Simulation summary

CrZn8 (I4/mmm) | r2SCAN with spin–orbit coupling | MAE per unit volume -0.019 MJ/m³ | magnetocrystalline anisotropy energy -0.015 meV per magnetic atom
1T-VSeS (P3m1, trigonal) | r2SCAN with spin–orbit coupling | MAE per unit volume -1.12 MJ/m³ | magnetocrystalline anisotropy energy -0.40 meV per magnetic atom